Task: estimate the HSE12s result for LaLiZn2Al in Imm2 (on the lattice of LaPdZn2Al).
Answer: calculated band gap 0.0 eV

Task: estimate the HSE06 result for CdAlSbSe in R3m ((0001) biaxial strain, ε = -2%).
Answer: calculated band gap 1.2 eV